With scalar-relativistic Hartree-Fock, we obtain for a neutral Ne atom interacting with a second neutral Ne atom in vacuum (collision: head-on, energy: CM frame, electronic state: lowest found) (remark: the same calculation in r2SCAN missed its lab check on noble gases' repulsion below 80 eV) a closest-approach distance at 1000 eV of 0.3079 Å and a closest-approach distance at 3000 eV of 0.1764 Å. Calculations on a neutral V atom interacting with a neutral Fe atom in vacuum (collision: head-on, energy: CM frame, electronic state: lowest found) with scalar-relativistic LDA (remark: not checked against measurements) yield a closest-approach distance at 1000 eV of 0.507 Å and a closest-approach distance at 3000 eV of 0.3447 Å. Calculations on a neutral Cr atom interacting with a neutral Rb atom in vacuum (collision: head-on, energy: CM frame, electronic state: lowest found) with scalar-relativistic PBE0 (remark: not checked against measurements) yield a closest-approach distance at 1 eV of 2.277 Å, a closest-approach distance at 3 eV of 1.977 Å, a closest-approach distance at 10 eV of 1.638 Å, a closest-approach distance at 30 eV of 1.346 Å, a closest-approach distance at 100 eV of 1.049 Å and a closest-approach distance at 300 eV of 0.808 Å. Calculations on an isolated pair of neutral O and Tc atoms (lowest electronic state found, head-on collision, by centre-of-mass energy) with scalar-relativistic CCSD(T) (remark: not checked against measurements) yield a closest-approach distance at 1 eV of 1.299 Å, a closest-approach distance at 3 eV of 1.257 Å, a closest-approach distance at 10 eV of 1.159 Å, a closest-approach distance at 30 eV of 1.014 Å, a closest-approach distance at 100 eV of 0.821 Å and a closest-approach distance at 300 eV of 0.642 Å. With scalar-relativistic Hartree-Fock, we obtain for a neutral Be atom interacting with a neutral W atom in vacuum (collision: head-on, energy: CM frame, electronic state: lowest found) (remark: not checked against measurements) a closest-approach distance at 300 eV of 0.581 Å, a closest-approach distance at 1000 eV of 0.3869 Å and a closest-approach distance at 3000 eV of 0.2471 Å. Calculations on an isolated pair of neutral O and Lu atoms (lowest electronic state found, head-on collision, by centre-of-mass energy) with scalar-relativistic CCSD(T) (remark: not checked against measurements) yield a closest-approach distance at 1000 eV of 0.471 Å and a closest-approach distance at 3000 eV of 0.3206 Å. Calculations on a neutral H atom interacting with a neutral Pt atom in vacuum (collision: head-on, energy: CM frame, electronic state: lowest found) with scalar-relativistic PBE0 (remark: not checked against measurements) yield a closest-approach distance at 300 eV of 0.3744 Å, a closest-approach distance at 1000 eV of 0.2251 Å and a closest-approach distance at 3000 eV of 0.1313 Å. Calculations on a neutral Ti atom interacting with a neutral Ge atom in vacuum (collision: head-on, energy: CM frame, electronic state: lowest found) with scalar-relativistic CCSD(T) (remark: not checked against measurements; less sure, as one determinant describes the pair poorly) yield a closest-approach distance at 30 eV of 1.278 Å. With scalar-relativistic LDA, we obtain for a neutral V atom interacting with a neutral As atom in vacuum (collision: head-on, energy: CM frame, electronic state: lowest found) (remark: not checked against measurements) a closest-approach distance at 1 eV of 1.657 Å, a closest-approach distance at 3 eV of 1.597 Å, a closest-approach distance at 10 eV of 1.457 Å, a closest-approach distance at 30 eV of 1.254 Å, a closest-approach distance at 100 eV of 1.005 Å and a closest-approach distance at 300 eV of 0.769 Å. With scalar-relativistic Hartree-Fock, we obtain for a neutral Cl atom interacting with a neutral Lu atom in vacuum (collision: head-on, energy: CM frame, electronic state: lowest found) (remark: not checked against measurements) a closest-approach distance at 1000 eV of 0.581 Å and a closest-approach distance at 3000 eV of 0.4122 Å. With scalar-relativistic ωB97M-V, we obtain for a neutral Ti atom interacting with a neutral Pd atom in vacuum (collision: head-on, energy: CM frame, electronic state: lowest found) (remark: not checked against measurements) a closest-approach distance at 1000 eV of 0.595 Å and a closest-approach distance at 3000 eV of 0.4098 Å. With scalar-relativistic LDA, we obtain for a neutral Cu atom interacting with a neutral Pd atom in vacuum (collision: head-on, energy: CM frame, electronic state: lowest found) (remark: not checked against measurements) a closest-approach distance at 1000 eV of 0.610 Å and a closest-approach distance at 3000 eV of 0.4396 Å. Calculations on an isolated pair of neutral Zr atoms (lowest electronic state found, head-on collision, by centre-of-mass energy) with scalar-relativistic MP2 (remark: not checked against measurements; far from CCSD(T), as second order isn't enough) yield a closest-approach distance at 1 eV of 1.734 Å, a closest-approach distance at 3 eV of 1.682 Å and a closest-approach distance at 10 eV of 1.563 Å. With scalar-relativistic PBE0, we obtain for a neutral S atom interacting with a neutral In atom in vacuum (collision: head-on, energy: CM frame, electronic state: lowest found) (remark: not checked against measurements) a closest-approach distance at 1000 eV of 0.567 Å and a closest-approach distance at 3000 eV of 0.384 Å. Calculations on a neutral Br atom interacting with a neutral Ag atom in vacuum (collision: head-on, energy: CM frame, electronic state: lowest found) with scalar-relativistic r2SCAN (remark: not checked against measurements) yield a closest-approach distance at 1000 eV of 0.655 Å and a closest-approach distance at 3000 eV of 0.467 Å. Calculations on an isolated pair of neutral H and Ga atoms (lowest electronic state found, head-on collision, by centre-of-mass energy) with scalar-relativistic LDA (remark: not checked against measurements) yield a closest-approach distance at 1000 eV of 0.1628 Å and a closest-approach distance at 3000 eV of 0.0828 Å. With scalar-relativistic r2SCAN, we obtain for a neutral B atom interacting with a neutral Zr atom in vacuum (collision: head-on, energy: CM frame, electronic state: lowest found) (remark: not checked against measurements; r2SCAN's free Zr atom has a configuration that isn't the lowest in CCSD(T)) a closest-approach distance at 1 eV of 1.473 Å, a closest-approach distance at 3 eV of 1.391 Å, a closest-approach distance at 10 eV of 1.229 Å, a closest-approach distance at 30 eV of 1.032 Å and a closest-approach distance at 100 eV of 0.797 Å. With scalar-relativistic r2SCAN, we obtain for a neutral As atom interacting with a neutral Pd atom in vacuum (collision: head-on, energy: CM frame, electronic state: lowest found) (remark: not checked against measurements) a closest-approach distance at 1 eV of 1.773 Å, a closest-approach distance at 3 eV of 1.695 Å, a closest-approach distance at 10 eV of 1.542 Å, a closest-approach distance at 30 eV of 1.347 Å, a closest-approach distance at 100 eV of 1.107 Å and a closest-approach distance at 300 eV of 0.879 Å. With scalar-relativistic PBE0, we obtain for a neutral Cl atom interacting with a neutral Cu atom in vacuum (collision: head-on, energy: CM frame, electronic state: lowest found) (remark: not checked against measurements) a closest-approach distance at 1000 eV of 0.4907 Å and a closest-approach distance at 3000 eV of 0.3274 Å. Calculations on a neutral Y atom interacting with a neutral Re atom in vacuum (collision: head-on, energy: CM frame, electronic state: lowest found) with scalar-relativistic LDA (remark: not checked against measurements; lacks spin-orbit coupling, which matters here) yield a closest-approach distance at 1 eV of 1.724 Å, a closest-approach distance at 3 eV of 1.669 Å, a closest-approach distance at 10 eV of 1.548 Å, a closest-approach distance at 30 eV of 1.382 Å and a closest-approach distance at 100 eV of 1.155 Å. With scalar-relativistic r2SCAN, we obtain for a neutral F atom interacting with a neutral I atom in vacuum (collision: head-on, energy: CM frame, electronic state: lowest found) (remark: not checked against measurements) a closest-approach distance at 1000 eV of 0.4889 Å and a closest-approach distance at 3000 eV of 0.3216 Å. Calculations on a neutral Pd atom interacting with a neutral Re atom in vacuum (collision: head-on, energy: CM frame, electronic state: lowest found) with scalar-relativistic CCSD(T) (remark: not checked against measurements; lacks spin-orbit coupling, which matters here; less sure, as one determinant describes the pair poorly) yield a closest-approach distance at 1 eV of 1.944 Å, a closest-approach distance at 3 eV of 1.840 Å and a closest-approach distance at 10 eV of 1.654 Å. Calculations on a neutral Pd atom interacting with a neutral Cs atom in vacuum (collision: head-on, energy: CM frame, electronic state: lowest found) with scalar-relativistic r2SCAN (remark: not checked against measurements) yield a closest-approach distance at 1000 eV of 0.725 Å and a closest-approach distance at 3000 eV of 0.524 Å. With scalar-relativistic PBE0, we obtain for a neutral Cl atom interacting with a neutral Tl atom in vacuum (collision: head-on, energy: CM frame, electronic state: lowest found) (remark: not checked against measurements; lacks spin-orbit coupling, which matters here) a closest-approach distance at 1 eV of 1.829 Å, a closest-approach distance at 3 eV of 1.759 Å, a closest-approach distance at 10 eV of 1.605 Å, a closest-approach distance at 30 eV of 1.389 Å and a closest-approach distance at 100 eV of 1.105 Å.